At the r2SCAN level, Ca₃Al₁₁ (Immm) shows a width of hyperbolic range of 0.00 eV and a mean interband ε2 from 800 to 2500 nm of 49.
According to r2SCAN, LaZn₂ (P6/mmm) has a width of hyperbolic range of 0.00 eV and a mean interband ε2 from 800 to 2500 nm of 36.
According to r2SCAN, ErZnGa (P6₃/mmc) has a width of hyperbolic range of 0.08 eV and a mean interband ε2 from 800 to 2500 nm of 36.
According to r2SCAN, La₃Pd₄Al₂ (C2/m) has a width of hyperbolic range of 0.00 eV and a mean interband ε2 from 800 to 2500 nm of 41.
According to r2SCAN, Sc₂Au₈Zn (Immm) has a width of hyperbolic range of 0.00 eV and a mean interband ε2 from 800 to 2500 nm of 38.
According to r2SCAN, Sc2ZrRh (P4/mmm) has a width of hyperbolic range of 0.00 eV and a mean interband ε2 from 800 to 2500 nm of 38.
At the r2SCAN level, Sr3Au3Ge2 (Cmcm) shows a width of hyperbolic range of 0.00 eV and a mean interband ε2 from 800 to 2500 nm of 30.
According to r2SCAN, MgIr2Ge2 (P4/nmm) has a width of hyperbolic range of 0.00 eV and a mean interband ε2 from 800 to 2500 nm of 31.